With DFT (PBEsol), we obtain for an isolated Cu atom on H–Si(111) with one H bonded to every outermost Si atom (unreacted adsorbed state) (remark: the same calculation in r2SCAN+rVV10 missed its lab check; an atom lies within the surface) an E_bind vs. free atom (> 0 if bound) of 2.57 eV.

Calculations on a single Ir adatom on the adsorbate-free Ti-terminated TiN(111) face (unreacted adsorbed state) with r2SCAN+rVV10 (remark: this method missed its lab check; the program warned about an electronic state; the slab's magnetism may be an artefact) yield an E_bind vs. free atom (> 0 if bound) of 7.86 eV.

With rev-vdW-DF2, we obtain for a single W adatom on chlorinated monoclinic HfO2(-111), with 2.3 terminal Cl and 6.9 bridging Cl per nm² (any adsorbate–surface reaction included) (remark: the same calculation in r2SCAN+rVV10 missed its lab check; may include a change of the surface itself; it reacts with the surface, and a lower structure may well be missing) an E_bind vs. free atom (> 0 if bound) of 4.16 eV.

With DFT (PBEsol), we obtain for a single Ti adatom on the adsorbate-free W-terminated WC(0001) face (unreacted adsorbed state) (remark: the same calculation in r2SCAN+rVV10 missed its lab check) an E_bind vs. free atom (> 0 if bound) of 5.17 eV.

Calculations on a single Co adatom on θ-TaN(0001), with a full layer of NH in the places of the next N (unreacted adsorbed state) with r2SCAN+rVV10 (remark: this method missed its lab check; the program warned about an electronic state; the slab's magnetism may be an artefact; an idealized termination) yield an E_bind vs. free atom (> 0 if bound) of 2.95 eV.

With rev-vdW-DF2, we obtain for a single Ag adatom on α-cristobalite SiO2(101) with 4.9 F per nm² (unreacted adsorbed state) (remark: the same calculation in r2SCAN+rVV10 missed its lab check) an E_bind vs. free atom (> 0 if bound) of 0.15 eV.

Calculations on a single In adatom on monolayer h-BN (unreacted adsorbed state) with DFT (PBEsol) (remark: the same calculation in r2SCAN+rVV10 missed its lab check) yield an E_bind vs. free atom (> 0 if bound) of 0.22 eV.

With RPBE, we obtain for a single Bi adatom on Ru(0001), with a quarter layer of O in hcp hollows (2×2) (unreacted with the surface) (remark: the same calculation in r2SCAN+rVV10 missed its lab check) an E_bind vs. free atom (> 0 if bound) of 3.01 eV.

Calculations on a single Cu atom adsorbed on the bare (001) surface of W2N in the tetragonal β-Mo2N structure (unreacted adsorbed state) with RPBE (remark: the same calculation in r2SCAN+rVV10 missed its lab check; the surface is metastable, as it has a lower form) yield an E_bind vs. free atom (> 0 if bound) of 2.90 eV.

With rev-vdW-DF2, we obtain for a single Ir adatom on hydroxylated α-Al2O3(0001), with 15.3 bridging OH per nm² (unreacted with the surface) (remark: the same calculation in r2SCAN+rVV10 missed its lab check) an E_bind vs. free atom (> 0 if bound) of 1.58 eV.

With DFT (PBEsol), we obtain for a single Ir adatom on bare hexagonal La2O3(0001) (including any reaction with the surface) (remark: the same calculation in r2SCAN+rVV10 missed its lab check; it reacts with the surface, and a lower structure may well be missing) an E_bind vs. free atom (> 0 if bound) of 3.85 eV.

Calculations on a single Ru adatom on Cu(111) (unreacted with the surface) with DFT (PBEsol) (remark: the same calculation in r2SCAN+rVV10 missed its lab check) yield an E_bind vs. free atom (> 0 if bound) of 3.87 eV.